* Cs2Li3At5 (C2/m), +1.2% biaxial strain in the (100) plane: PBEsol (remark: without LO-TO splitting) highest zone-center phonon frequency 293 cm⁻¹